{"formula": "CaB2O4", "sg": "Pbcn", "xc": "r²SCAN+rVV10", "modulus of rigidity (G) [GPa]": 43, "elastic modulus (E) [GPa]": 111}
{"formula": "monoclinic Sr5Pt2Zn5", "sg": "#12", "xc": "r2SCAN", "total magnetic moment per atom [μB per atom]": 0.00}
{"formula": "tetragonal FeO (iron(II) oxide)", "sg": "#119", "xc": "r²SCAN+U", "modulus of rigidity (G) [GPa]": 29, "elastic modulus (E) [GPa]": 80, "measured": "FeO (cubic, Fm-3m): shear modulus = 46.8 GPa (single crystal, isotropic average from single-crystal constants, nonstoichiometric wüstite, zero-pressure value of linear fit, GHz ultrasonic interferometry)"}
{"formula": "tetragonal Zr5Ag2H8", "sg": "#139", "case": "(107) face", "xc": "PBEsol", "γ_surf [J m⁻²]": 1.57}
{"formula": "HgZn2S3", "sg": "Fdd2", "xc": "HSE06", "total magnetic moment per atom [μB per atom]": 0.00}
{"formula": "orthorhombic Li13Zn11N12", "sg": "#25", "case": "(102) face", "xc": "r2SCAN", "γ_surf [J m⁻²]": 0.91}
{"formula": "triclinic Cs2Sb2TeS3", "sg": "#2", "xc": "r²SCAN+rVV10", "E_form [eV/atom]": -0.80}
{"formula": "monoclinic MgIn4Al2SiP8", "sg": "#3", "xc": "r²SCAN+rVV10", "total magnetic moment per atom [μB per atom]": 0.00}
{"formula": "monoclinic TaNi2Pd", "sg": "#11", "xc": "r2SCAN", "volume per atom [Å^3/atom]": 13.2}
{"formula": "triclinic Ba8Sr8Ca7GdMo8O47N", "sg": "#1", "xc": "r2SCAN", "remark": "the magnetic order is undecided", "maximum local magnetic moment [μB]": 6.77}
{"formula": "Mg3HfSn4I18", "sg": "P3", "xc": "HSE06", "theoretical band-gap energy (incl. SOC) [eV]": 2.15, "ρ [g/cm^3]": 4.29, "energy relative to competing phases [meV/atom]": 36}
{"formula": "triclinic Na7Ga9S16", "sg": "#1", "xc": "r²SCAN+rVV10", "bulk elastic modulus [GPa]": 37}